With r²SCAN+rVV10, we obtain for Pt<sub>2</sub>Ba<sub>6</sub>As (C2/m) a nearest neighbours (Ba–Pt) of 3.10 Å and a nearest neighbours (Ba–As) of 3.21 Å.